Computed values

crystal & symmetry & case & functional & result \\
\hline
CCl2F3I & Cmce & +1.2% uniaxial strain along [001] & r2SCAN+D3(BJ) & longest distance from F to its first shell of neighbours 1.316 Å; mean transverse strain -0.337 % \\
AsOF & Cc & at 4 GPa & HSE06+D3 & longest distance from F to its first shell of neighbours 1.791 Å; change in volume -18.45 % \\
C$_{23}$H$_{6}$F$_{10}$O$_{2}$S$_{2}$ & P-1 & at 1 GPa & rVV10 & longest distance from F to its first shell of neighbours 1.357 Å; change in volume -5.553 % \\
VMgF$_{6}$ & C2/m & -2% biaxial strain in the (100) plane & DFT (r2SCAN) & longest distance from F to its first shell of neighbours 1.962 Å; strain normal to the (100) plane 0.678 % \\
tetrafluorobenzene & P2$_{1}$/c & at 4 GPa & r2SCAN+D3(BJ) & longest distance from F to its first shell of neighbours 1.340 Å; change in volume -16.38 % \\
Sc$_{3}$SbIn$_{2}$F$_{14}$ & Imm2 & at 15 GPa & DFT (r2SCAN) & longest distance from F to its first shell of neighbours 2.496 Å; change in volume -13.50 % \\
α-carbon tetrafluoride & - & at 3 GPa & HSE06+D3 & longest distance from F to its first shell of neighbours 1.323 Å; change in volume -19.07 % \\
C$_{18}$H$_{10}$F$_{3}$NO$_{6}$S$_{4}$ & P-1 & - & rVV10 & longest distance from F to its first shell of neighbours 1.369 Å \\